DFT results

Task: estimate the BLYP result for monoclinic Ti$_4$Ge$_2$Ni$_5$Si (space group C2, monoclinic) (remark: doubtful: it includes the strain energy of another functional's geometry).
Answer: energy of mixing from Ti2GeSi3 and Ti2GeNi3 in the C2 structure 12.75 meV/atom